Simulation summary

## the aqueous cleavage of the Si-Ge bond of SiH2(GeH3)-GeH3 (a cluster model of SiGe) by NH2O⁻, 3 further explicit waters, etchant at 1 mol/L, associative path
ωB97M-V/C-PCM//B3LYP-D4 results
remark: this method missed its lab check; ωB97M-V's barriers for Ge and SiGe are far above those from measured etch rates
ΔG‡ at 25 °C (maximum rise in G from the reactants or any prior minimum): 33.1 kJ/mol
per-bond log10 TST rate (rate in s⁻¹) for 1 M etchant at T = 25 °C: 7.0

## reaction in which Cl2 in water oxidizes the gallium–arsenic bond of the GaAs model cluster Ga(OH)2(H2O)-AsH2, with 3 extra water molecules treated explicitly, 1 mol L⁻¹ etchant, oxidation via a multistep mechanism
ωB97M-V/C-PCM//B3LYP-D4 results
remark: this method missed its lab check; rough, as its top isn't a saddle; the metal has fewer neighbors than in many solids, so may react far more easily than its film; the metal may hold too few waters; ωB97M-V's barriers on metals are below measured ones
ΔG‡ at 25 °C (maximum rise in G from the reactants or any prior minimum): 10.9 kJ/mol
per-bond log10 TST rate (rate in s⁻¹) for 1 M etchant at T = 25 °C: 10.9

## the aqueous oxidation of the Si-Sb bond of SiH2(OH)-SbH2 (a cluster model of antimony-doped silicon) by H2O2 with NH3, 3 further explicit waters, etchant at 1 mol/L, its parts already together, multistep oxidation
ωB97M-V/SMD//B3LYP-D4 results
remark: this method missed its lab check
ΔG‡ at 25 °C (maximum rise in G from the reactants or any prior minimum): 48.4 kJ/mol
log10(k_Eyring/s⁻¹) per bond at 25 °C with 1 mol/L pre-associated etchant: 4.3

## the aqueous cleavage of the Si-N bond of Si(NH2)2-NH in the ring Si(NH2)2NH(SiH2NH)3 (a cluster model of silicon nitride) by F⁻, 3 further explicit waters, etchant at 1 mol/L, an alternative to the lowest path found, associative path
ωB97M-V/SMD//B3LYP-D4 results
remark: this method missed its lab check; ωB97M-V's Si-N barriers are far below those from measured etch rates
ΔG‡ at 25 °C (maximum rise in G from the reactants or any prior minimum): 91.8 kJ/mol

## aqueous cleavage of the Si-O bond of Si(OSiH3)2(CH3)-OSiH3 (a cluster model of a low-k organosilicate) by water (helped by acetic acid), 3 additional explicit H₂O, etchant at 1 mol L⁻¹, alternative pathway (associative) rather than the lowest found
ωB97M-V/SMD//B3LYP-D4 results
remark: this method missed its lab check
ΔG‡ at 25 °C (maximum rise in G from the reactants or any prior minimum): 103.6 kJ/mol

## aqueous reaction in which water splits the Si-O bond of the Sn-silicate cluster SiF3-OSn(OH)3, associative pathway in pure water, 3 extra explicit H2O
r2SCAN-D4/SMD//B3LYP-D4 results
remark: this method missed its lab check; the metal has fewer neighbors than in many solids, so may react far more easily than its film; the metal may hold too few waters; forms with a further bridge, which can be much lower, were left out
ΔG‡ at 25 °C (maximum rise in G from the reactants or any prior minimum): 33.4 kJ/mol
common logarithm of the transition-state theory (TST) rate per bond per second in pure water at 25 °C: 6.9

## Si–O scission by H2F3⁻(aq) in the Si(OH)3-OGe(OH)3 cluster representing the oxide of SiGe, extra explicit waters: 3, etchant: 1 M, mechanism: associative
ωB97M-V/SMD//B3LYP-D4 results
remark: this method missed its lab check
ΔG‡ at 25 °C (maximum rise in G from the reactants or any prior minimum): 38.8 kJ/mol
per-bond log10 TST rate (rate in s⁻¹) for 1 M etchant at T = 25 °C: 6.0
base-10 logarithm of the second-order rate constant per bond in L/(mol·s) from the Eyring equation at 25 °C and infinite dilution: 6.2

## the aqueous cleavage of the Si-F bond of Si(OH)3-F by acid hydrolysis with H3O⁺, no further explicit waters, etchant at 1 mol/L, associative path
ωB97M-V/SMD//B3LYP-D4 results
remark: this method missed its lab check; with so few waters the barrier may be far off
ΔG‡ at 25 °C (maximum rise in G from the reactants or any prior minimum): 140.1 kJ/mol
per-bond log10 TST rate (rate in s⁻¹) for 1 M etchant at T = 25 °C: -11.8
base-10 logarithm of the second-order rate constant per bond in L/(mol·s) from the Eyring equation at 25 °C and infinite dilution: -11.8